Task: estimate the B2GP-PLYP-D3(BJ)//ωB97X-D3(BJ) result for gaseous Fe(CO)(NO)⁺ (triplet, cation of: carbonyl(nitrosyl)iron) (remark: a ground state's spin is unsure).
Answer: relative electronic energy of the quintet state (triplet = 0) -0.29 eV

Task: estimate the ωB97M-V//ωB97X-D3(BJ) result for gaseous Fe(NO)⁺ (triplet, cation of: nitrosyliron) (remark: spin-contaminated).
Answer: relative electronic energy of the quintet state (triplet = 0) 0.53 eV

Q: What does PBE0-D3(BJ)//ωB97X-D3(BJ) give for gaseous Ru(O)H⁻ (triplet, anion of: hydridooxoruthenium) (remark: a ground state's spin is unsure)?
A: The relative electronic energy of the quintet state (triplet = 0) is 0.14 eV.

Task: estimate the PBE0-D3(BJ)//ωB97X-D3(BJ) result for gaseous Ru(OAc)⁺ (triplet, cation of: (acetato)ruthenium).
Answer: relative electronic energy of the quintet state (triplet = 0) 0.28 eV